Calculated properties

DFT (PBEsol) gives the (100) surface of In3PAs2 in Imm2 (4.3 Å film) an ionization energy of 5.20 eV.

AM05 predicts that MgCdAl2Ga2O8 in Imm2, #44 (remark: doubtful: it includes the strain energy of another functional's geometry) has a ΔH_mix relative to MgCdGa4O8 (F-43m) and MgCdAl4O8 (F-43m) of 4.706 meV/atom.

DFT (PBEsol) predicts that Hf2TaNbV8 in R3m, #160 (remark: doubtful: it includes the strain energy of another functional's geometry) has a ΔH_mix relative to HfTaV4 (R-3m) and HfNbV4 (R-3m) of 0.426 meV/atom.

DFT (PBE) predicts that the WC-type VN (11-20) surface (5.4 Å slab) has a density of electronic states g(E) within roughly 0.2 eV on either side of the Fermi level of 0.768 states/eV per atom.